Simulation summary

With PBE, we obtain for a neutral Zn-on-Ga antisite in InGaZnO4 [R3m] (28-atom cell) a mean outward NN displacement Δr around the defect of 0.067 Å and a greatest distance moved by any host atom of 0.104 Å.